Computed values

Q: What does HSE06 hybrid DFT give for a Ga atom (bonded to 4 O at 1.82 to 1.86 Å; 2.9 Å from the defect's centre; 0.5 Å into the amorphous InGaZn4O7 from the interface) at interstitial O (charge 0; 0.3 Å into the amorphous Al2O3 from the interface) in a stack of amorphous Al2O3/amorphous InGaZn4O7 heterostructure (remark: one small model of the interface)?
A: The IAO-derived net atomic charge q(Ga) in the ground state is 1.10 e.